With r2SCAN ΔSCF on r2SCAN+rVV10 geometries, we obtain for a Cl atom (bonded to W) of intact adsorbed WOCl4 on adsorbate-free Ir (111) facet (coverage 0.98 per nm²) (remark: not checked against measurements; partly dissociated, with a bond stretched by over 18%; at best metastable, as a reacted form is lower) an initial-state part of the Cl 2p3/2 shift (relative to Cl bonded to W in gaseous WOCl4, after adding the adsorbate-free surface's work function) of -0.36 eV.